First-principles data

Calculations on KFe(SeO4)2 (space group R-3) with r2SCAN+U yield a conduction-band effective mass of 14.00 m_0.

With r2SCAN+rVV10, we obtain for rhombohedral CaCl6Na2Pb (space group R3) a conduction-band effective mass of 1.50 m_0.

Calculations on tetragonal F2Na2O8SiU2 (space group I4_1/amd) with r²SCAN yield a conduction-band effective mass of 36.00 m_0.

Calculations on Cs2LiFeBr6 (space group Fm-3m) with r2SCAN+U+rVV10 yield a conduction-band effective mass of 2.40 m_0.

Calculations on wolframite-type NaO8ScW2 with r²SCAN yield a conduction-band effective mass of 3.60 m_0.

Calculations on C8H8N2O (space group P-1) with r2SCAN+rVV10 yield a conduction-band effective mass of 2.50 m_0.

With r2SCAN+rVV10, we obtain for monoclinic DyNa2PmTe4 (space group P2/m) a conduction-band effective mass of 0.47 m_0.

Calculations on orthorhombic ordered K2ZnSn0.5Si0.5 (space group Amm2) with r²SCAN yield a conduction-band effective mass of 0.79 m_0.

With r2SCAN+rVV10, we obtain for C12H24MgO2 (space group P-1) a conduction-band effective mass of 3.30 m_0.

Calculations on orthorhombic PRbSe6 (space group Pca2_1) with r2SCAN+rVV10 yield a conduction-band effective mass of 2.90 m_0.

With r2SCAN+rVV10, we obtain for triclinic C13H10BrNO2 (space group P-1) a conduction-band effective mass of 12.00 m_0.

With r²SCAN, we obtain for CsRb(BH4)2 (space group R-3m) a conduction-band effective mass of 0.62 m_0.

Calculations on C16H38N4O4 (space group P-1) with r2SCAN+rVV10 yield a conduction-band effective mass of 2.90 m_0.

With r²SCAN, we obtain for alpha-O7P2Sn2 a conduction-band effective mass of 0.86 m_0.

With r2SCAN+U+rVV10, we obtain for Fr2NiCl5 (space group P4/mmm) a conduction-band effective mass of 11.00 m_0.

Calculations on tetragonal FeLaO4Ra (space group I4mm) with r2SCAN+U yield a conduction-band effective mass of 28.00 m_0.